SiO$_2$/GaN system (polar GaN orientations), Ga atom (bonded to 3 N at 1.91 to 1.93 Å and 1 Cl at 2.46 Å; bonded to the added Cl; 0.8 Å into the GaN from the interface at the Ga face (0001) of GaN) at a Ga dangling bond (backed by three N) with added Cl (charge 0; 0.1 Å into the amorphous SiO2 from the interface at the Ga face (0001) of GaN) in a stack by HSE06 ΔSCF (remark: atoms' shifts narrowly missed their lab check; one small model of the interface) → ΔE$_B$(Ga 2p) with respect to the mean E$_B$ inside the GaN without the defect 0.69 eV
monoclinic HfO$_2$ in #14, lanthanum substitutional on hafnium paired with an oxygen vacancy, in its lowest form at each charge by DD-r2SCAN (remark: not checked against measurements) → Ω$_{rel}$ at q = 0 7.7 Å³
TaCl$_5$* dissociation into TaCl$_4$* and Cl* on Al-terminated Al$_3$Ta(110) with 4.3 preadsorbed I atoms per nm², 1.4 nm² cell by harmonic transition-state theory on r2SCAN+rVV10//rev-vdW-DF2 (remark: the same calculation in rev-vdW-DF2 missed its lab check on clean surfaces' barriers; any barrier to entering the layer is left out) → log10 of the reactive sticking coefficient at 300 °C, neglecting site blocking by the layer -3.1
vacancy-compensated La-doped ZrO$_2$ in the antipolar Pbca structure, 6.25% La on cation sites, 1.56% V_O on O sites, clamped to the polar phase's (001) plane at +3% biaxial strain, in its own lowest orientation, one quasi-random Zr30La2O63 cell by r2SCAN+rVV10 (remark: not checked against measurements) → film energy relative to the polar orthorhombic phase (Pca2_1) film -18.1 meV per formula unit
a single Ti adatom on Al(111) under 1.5% of biaxial tension by transition-state theory on PBEsol with r2SCAN+rVV10's prefactor (remark: not checked against measurements) → Γ$_{hop}$ per path in the easiest direction at 25 °C 2.4e+09 s⁻¹, Γ$_{hop}$ per path in the easiest direction at 100 °C 1e+10 s⁻¹, Γ$_{hop}$ per path in the easiest direction at 250 °C 5.3e+10 s⁻¹, Γ$_{hop}$ per path in the easiest direction at 400 °C 1.3e+11 s⁻¹
amorphous gallium zinc oxide with an atomic Ga:Zn ratio of 1:5, Zn atom (bonded to 4 O; 3.30 Å from the defect) (the lower in shift of 2 such) at an O vacancy holding one H (charge -1; as H on metal; the missing O was bonded to 1 Ga and 3 Zn; nearest metals Ga at 1.6 Å, Zn at 1.7 Å, Zn at 2.1 Å, Zn at 2.2 Å and Zn at 3.0 Å) by r2SCAN (remark: not checked against measurements; a learned potential made the glass; it may ionize in a larger cell; metals trap two of the electrons, and in HSE06 such forms are almost never as stable as charge +1; without the cell's charged background, about 0.2 eV higher per unit of positive charge; with the core hole its sign may differ) → initial-state zinc 1s core-electron binding energy minus its mean value in the film without defects -0.59 eV, Zn 1s binding energy shift in the initial-state approximation, relative to the same atom without the defect -0.23 eV
bimolecular gas-phase abstraction step CH$_3$ + SnCl$_2$ → CH$_3$Cl + SnCl by PW6B95-D3(BJ)//ωB97X-D3(BJ) → enthalpy change of the reaction at 298 K 47.9 kJ mol⁻¹
β-PbF$_2$ (111) surface, reaction Pb(Me2amd)* + F* → Pb vacancy + PbF(Me2amd)(g) (Me2amd = N,N'-dimethylacetamidinate) at a top Pb atom (originally bonded to 7 F), 1.35 nm² cell by r2SCAN+rVV10 (remark: not checked against measurements; may include a rearrangement of the surface; the vacancy's form may be peculiar to r2SCAN+rVV10) → energy cost of releasing the etch product from the surface into the gas phase 2.21 eV